First-principles data

Compound	Space group	System	Method	Workfunction [eV]
SrAg2Al2	I4/mmm	(100) surface plane, film thickness 4.3 Å	DFT (LDA)	3.57